Simulation summary

r²SCANh gives Li2MgCd3Sc2Te8 (C2) (remark: doubtful: it includes the strain energy of another functional's geometry) an energy of mixing from LiCd2ScTe4 and LiMg2ScTe4 in the I-42m structure of 0.188 meV/atom.